Calculated properties

## the Σ29 (730)[001] symmetric tilt grain boundary in fcc Ir
r2SCAN results
remark: not checked against measurements
work of separation, W_sep: 4.82 J/m²

## amorphous multicomponent oxide with In, Ga and Zn cations in a mole ratio of 3:1:1, O atom (neighbours Ga at 1.82 Å (which has 4 O), In at 2.07 Å (5 O), In at 2.09 Å (6 O)), defect-free, quenched sample 4
r2SCAN results
remark: not checked against measurements; a learned potential made the glass
O 1s XPS binding energy shift (initial-state approximation) referenced to the mean of all O sites in the defect-free film: 0.04 eV

## [Ba(C4H4O6)(H2O)7] in aqueous solution, distorted bicapped square antiprismatic, singlet, ligand bound by 2 alcohol OH and 1 carboxyl O, protonated at coordinated alcohol O ×2; ligand, in any protonation state: L-tartrate
ωB97M-V/SMD//B3LYP-D4 with no outer waters results
q_IAO(Ba): 1.82 e
intrinsic atomic orbital charge on the L-tartrate ligand: -1.77 e
⟨q_IAO⟩ of the H₂O ligands: -0.01 e
IAO partial charge of the most positively charged hydrogen atom: 0.422 e

## polar orthorhombic HfO2 (Pca21, No. 29), H(i)–Si(Hf) complex, in its lowest form at each charge
r2SCAN results
remark: not checked against measurements
Ω_rel for q = -1 with EF at the valence-band maximum: 7.5 Å3
relaxation volume in charge state -1 with the Fermi level at the conduction band minimum: 5.7 Å3
change in formation energy per unit tensile biaxial strain in the (001) plane for charge state -1 with the Fermi level at the valence band maximum: -169 meV/%
linear coefficient of E_f(ε) for uniaxial stress in the [100] direction, ε > 0 in tension, charge state -1, εF at the VBM: -33 meV/%

## gas-phase dissociative ionization e⁻ + SiH3(NHMe) → SiH3⁺ + NHMe + 2 e⁻
B2GP-PLYP-D3(BJ)//ωB97X-D3(BJ) results
remark: not checked against measurements
thermochemical reaction threshold ΔE(0 K): 12.06 eV

## the reaction Hf(NH2)I2* → Hf(HI)(NH)I* on Hf/N-terminated HfN(100)
rev-vdW-DF2 results
remark: this method puts whole depositions too far uphill; the program warned about an electronic state
reaction energy with each species adsorbed separately: 2.11 eV

## gas-phase electron-impact dissociative ionization e + Ru(CO)4 → Ru(CO)3⁺ + CO + 2e
CCSD(T)//ωB97X-D3(BJ) results
remark: not checked against measurements; a large triples correction
thermochemical reaction threshold ΔE(0 K): 9.20 eV

## H at an interstitial site in amorphous In-Ga-Zn oxide (In:Ga:Zn = 5:1:6 at. ratio)
HSE06 (relaxed in HSE06) results
remark: a learned potential made the glass; the activation energy is too high, to judge by measurements
σ(Em) for long-range migration from the deepest site, over samples, q = +1: 0.09 eV

## the gas-phase reaction CoCp(CO)2 → CoCp(CO) + CO
RPBE//PBE0-D3(BJ) results
remark: the same calculation in ωB97M-V missed its lab check
298 K enthalpy of reaction: 179.3 kJ mol⁻¹

## MoO2Br2 adsorbed on Mo(321) precovered with 10.8 H per nm², 1.11 nm² cell
optB88-vdW//rev-vdW-DF2 results
remark: the same calculation in rev-vdW-DF2 missed its lab check on clean surfaces; it may split as it lands; a ligand has nearly left the adsorbed molecule
adsorption energy (negative values indicate binding): -4.82 eV

## gas-phase electron-impact dissociative ionization e + IrI(CO) → IrI⁺ + CO + 2e
B2GP-PLYP-D3(BJ)//ωB97X-D3(BJ) results
remark: not checked against measurements; a ground state's spin is unsure
thermochemical reaction threshold ΔE(0 K): 11.04 eV

## Cr + Ba system (two neutral atoms in free space), lowest electronic state found, spin-unrestricted
scalar-relativistic r2SCAN results
remark: spin-contaminated, so the true ground state's may differ
number of spin-up minus spin-down electrons with the atoms 0.4 Å apart: 2
number of spin-up minus spin-down electrons with the atoms 1.3 Å apart: 0.00
number of spin-up minus spin-down electrons with the atoms 1.4 Å apart: 0.00
number of spin-up minus spin-down electrons with the atoms 1.5 Å apart: 0.00
number of spin-up minus spin-down electrons with the atoms 1.6 Å apart: 0.00
number of spin-up minus spin-down electrons with the atoms 1.8 Å apart: 2

## the reaction iPr-dad* → CH3CH(CH3)NCHCH* + CH3CH(CH3)N* on Si-terminated NiSi2(111), iPr-dad: 1,4-diisopropyl-1,4-diazabutadiene
rev-vdW-DF2 results
remark: this method missed its lab check
energy barrier for the surface reaction from the adsorbed initial state: 1.45 eV
transition-state energy relative to the gas-phase reactant: -1.23 eV

## LiF(100), reaction Li* + F* + Hhfac(g) → Li vacancy + Li(hfac)(g) + HF(g) at a top Li atom (originally bonded to 5 F), 1.18 nm² cell
HSE06-D3(BJ)//r2SCAN+rVV10 results
remark: r2SCAN+rVV10 missed its lab check on which materials etch
net reaction energy per atom removed: 3.09 eV

## perovskite-type CaTiO3 co-doped on the Ti sublattice with 1 Ga and 1 Nb per 8 formula units, lowest arrangement found, stress-free, space group P1
r2SCAN+rVV10 results
remark: not checked against measurements
Ti-site ECoN: 5.9
maximum displacement of titanium atoms from their ideal sites: 0.08 Å
mean distance between niobium and its coordinating neighbours: 1.972 Å
d_min of Nb bonds: 1.954 Å
Nb-site ECoN: 6
maximum displacement of niobium atoms from their ideal sites: 0.01 Å

## amorphous SiO2 surface with an OH density of 4.1 nm⁻², reaction O-H* + MoCl5 → O-MoCl4* + HCl at a full inhibitor layer of tris(dimethylamino)(methyl)silane (bound by SiMe(NMe2)3 + H* → SiC5H15N2* + C2H7N; 1.4 per nm²), 1.45 nm² cell
HSE06-D3(BJ)//r2SCAN+rVV10 results
remark: not checked against measurements; one patch of a glass that a learned potential made; the slab has a lower form
ΔE, separated reactants → separated products: -0.38 eV

## loss of one H atom from adsorbed CH3CH2CH2C to the Al/Sc-terminated Al3Sc(111) surface, leaving CH3CH2CHC* and H*
RPBE//rev-vdW-DF2 results
energy barrier for the surface reaction from the adsorbed initial state: 0.62 eV

## 4H-SiC (P63mc, No. 186), Li(i), 4H polytype, charge +1, no free-carrier scattering, 1e20 defects/cm³, averaged over directions
PBEsol (partly with r2SCAN force constants) + T-matrix and Boltzmann transport results
remark: the same calculation in r2SCAN missed its lab check on dopants that give free carriers; the defect's scattering is probably a little low
phonon heat conductivity at a temperature of 200 K: 684 W m⁻¹ K⁻¹
phonon heat conductivity at a temperature of 400 K: 228 W m⁻¹ K⁻¹
phonon heat conductivity at a temperature of 600 K: 138 W m⁻¹ K⁻¹

## the aqueous cleavage of the Si-N bond of Si(OH)-NH at a corner of the cage Si4(NH)6, whose other corners bear H (a cluster model of silicon nitride) by HF2⁻, 3 further explicit waters, etchant at 1 mol/L, direct path with no adduct
ωB97M-V/SMD//B3LYP-D4 results
remark: this method missed its lab check; ωB97M-V's Si-N barriers are far below those from measured etch rates
gas-phase electronic energy component of the Gibbs free energy of activation at 25 °C: 67.5 kJ mol⁻¹
implicit-solvent correction to the activation free energy at 25 °C: -106.0 kJ mol⁻¹
ΔZPE‡ at 25 °C: 19.0 kJ mol⁻¹
ΔH_therm contribution to ΔG‡(25 °C): -1.9 kJ mol⁻¹
entropy correction (-TΔS) to the Gibbs activation energy at 25 °C: 58.5 kJ mol⁻¹

## Ge, Os(Ge), at the measured lattice, charge 0, atom: Ge with 1 Os at 2.38 Å and 3 Ge at 2.47 Å, 2.4 Å from the defect
r2SCAN ΔSCF results
remark: such values missed their lab check; one k-point can split like atoms by about 0.3 eV
Ge 2p core-level shift (CLS) referenced to the ideal bulk crystal: -0.32 eV
initial-state Ge 2p binding-energy shift with respect to the pristine crystal: -0.29 eV
final-state contribution to the Ge 2p core-level shift relative to the perfect crystal: -0.03 eV

## RhZn13 (C2/m, No. 12), r2SCAN structure, axes c < b < a
r2SCAN + Boltzmann transport with a constant mean free path results
remark: not checked against measurements
Δρ⊥/ρ0 (orbital, averaged over three axes, Bλ = 100 T·nm): 2.8 %
Δρ⊥/ρ0 (orbital, averaged over three axes, Bλ = 1000 T·nm): 52 %
longitudinal orbital MR (three-axis average, field × mean free path = 100 T nm): 1.3 %
longitudinal orbital MR (three-axis average, field × mean free path = 1000 T nm): 23 %

## H/Si(001)-(2×1), H-covered everywhere but the reaction site, reaction SiH3* + H* → SiH2* + H2(g) (elimination from an adsorbed fragment; the group's H leaves with the other site's H) at the two atoms of one dimer (Ge-SiH3 and Ge-H), 2.36 nm² cell
r2SCAN+rVV10 results
zero-point correction to the activation barrier: -0.13 eV

## the second intermediate in the aqueous cleavage of the Si-O bond of SiF2-O in the ring SiF2O(SiH2O)4 (a cluster model of SiO2) by F⁻, 3 further explicit waters, etchant at 1 mol/L, associative path; at this point: adduct
ωB97M-V/SMD//B3LYP-D4 results
WBI(Si–O_leaving): 0.54
IAO charge on the central Si atom: 1.93 e
IAO-derived partial atomic charge on the O being displaced: -1.00 e

## the reaction 8/3 MoSi2(s) + Mo(C6H6)2(g) → 11/3 MoC(s) + 16/3 SiC(s) + 3 CH4(g)
optB88-vdW//rev-vdW-DF2 results
remark: this method missed its lab check, putting depositions too far uphill
reaction energy without zero-point or thermal corrections: -6.73 eV
Gibbs reaction energy at 200 °C, all gases at 1 bar each: -8.04 eV
Gibbs reaction energy at 300 °C, all gases at 1 bar each: -8.23 eV
Gibbs reaction energy at 400 °C, all gases at 1 bar each: -8.42 eV

## gas-phase dissociative electron attachment e⁻ + SnHMe2 → SnHMe + CH3⁻
ωB97M-V//ωB97X-D3(BJ) results
remark: not checked against measurements
thermochemical reaction threshold ΔE(0 K): 1.67 eV

## O-deficient, Y-doped monoclinic Hf0.5Zr0.5O2 (P21/c), 12.5% of cation sites holding Y and 3.12% of O sites empty for charge neutrality, clamped to the polar phase's (111) plane at +2% biaxial strain, in its own lowest orientation, one quasi-random Hf14Zr14Y4O62 cell
r2SCAN results
remark: not checked against measurements
smallest of the three pseudocubic lattice parameters: 5.031 Å
intermediate pseudocubic lattice parameter: 5.171 Å
longest pseudocubic lattice constant: 5.346 Å

## bare RuAl (110) substrate, surface Ru atom (bonded to H, 6 Al and 4 Ru, and to Si of the adsorbate; 0.1 Å above the adsorbate-free surface's top heavy atom; one of 2 alike) beside reacted SiH3(NiPr2) (split into C6H15NSi (on Al and Ru) and 2 × H (on Ru)), coverage 1.00 per nm²
r2SCAN on r2SCAN+rVV10 geometries results
remark: other products may be lower
ground-state Bader charge of Ru: -1.72 e
Bader charge on Ru in the core-hole state, including the charge of the hole: -1.61 e
difference between the highest and lowest initial-state Ru 3d5/2 shifts of like atoms: 0.06 eV

## AbC BaC structure of the antiparallel (AP) bilayer with SnSe2 above HfSe2, sites lettered from the bottom, anions in capitals, strained to a common lattice
LDA results
remark: not checked against measurements
stacking energy with respect to AbC AcB: 17.42 meV per unit cell
d_int (distance between the layers' facing atomic planes): 2.982 Å
electrostatic potential difference (vacuum above minus vacuum below): -83.4 mV
rigid-layer shear mode frequency: 11.0 cm⁻¹
wavenumber of the rigid-layer breathing mode: 28.2 cm⁻¹

## Cl-covered Si(001)-2×1, neutral Sn atom on Si's site, 2.36 nm² cell
r2SCAN+rVV10 results
remark: this method missed its lab check
energy change on moving the atom from the ninth layer to the top layer: -0.10 eV
E_seg(9→2), negative = favourable: -0.11 eV
energy change on moving the atom from the ninth to the third layer, between dimer rows: -0.22 eV
segregation energy from layer 9 to layer 3 (beneath a dimer row), negative if favorable: 0.04 eV
energy change on moving the atom from the ninth to the fourth layer, between dimer rows: -0.19 eV
E_seg(9→4), site below a dimer row, negative = favourable: 0.13 eV

## an antiparallel bilayer of SnSe2 in AbC AcB stacking, under a vertical pressure of 4 GPa, sites lettered from the bottom, anions in capitals
optB86b-vdW results
remark: not checked against measurements
electrostatic potential difference (vacuum above minus vacuum below): 54.8 mV
rigid-layer shear mode frequency: 29.8 cm⁻¹
wavenumber of the rigid-layer breathing mode: 47.9 cm⁻¹
V_top − V_bottom (mean electrostatic potential at each layer's atoms): 61.4 mV

## Si(110):H with one H on every atop site, band of the Si-H stretch of SiH bonded to three Si (the lower in wavenumber of 2 such; one mode per cell) at the reacting site after the step Si-H* + SiMe3(NMe2) → Si-SiMe3* + HNMe2, 1.3 nm² cell
PBEsol results
remark: the product may have lower forms
band position (harmonic approximation): 2099 cm⁻¹

## amorphous multicomponent oxide with In, Ga and Zn cations in a mole ratio of 1:1:4, Zn atom (bonded to 4 O at 1.93 to 1.99 Å), defect-free, quenched sample 2
HSE06 on r2SCAN geometries results
remark: such values missed their lab check; a learned potential made the glass
nuclear quadrupole coupling constant C_Q of ⁶⁷Zn: 10.4 MHz